Simulation summary

WIrB4 (Pmmn, #59), spin-unpolarized; r²SCAN; ρ: 12.44 g cm⁻³; atomisation energy per atom: 6.91 eV/atom; electronic density of states at the Fermi level N(EF): 0.31 per eV per atom
FeSnF6 (P-1, #2); r²SCAN+U; ρ: 4.36 g cm⁻³; energy above the convex hull of competing phases: -55 meV per atom
CsK2Bi (Fm-3m, #225); r²SCAN+rVV10; ρ: 4.26 g cm⁻³; energy above the convex hull of competing phases: -32 meV per atom; atomisation energy per atom: 1.84 eV/atom
LaTeI (R-3m, #166); r²SCAN+D4; ρ: 5.22 g cm⁻³; energy above the convex hull of competing phases: 116 meV per atom